Computed values

The band of the O-H stretch of OH bonded to Hf and Si (one mode per cell) at the reacting site after the step O-H* + Hf(NEt2)4 → O-Hf(NEt2)3* + HNEt2 on α-cristobalite SiO2(101) with 4.9 single silanols per nm² (1.6 nm² cell) was studied in GGA-PBEsol (remark: such values missed their lab check in r2SCAN+rVV10; the product may have lower forms), where its band position (harmonic approximation) equals 3586 cm⁻¹.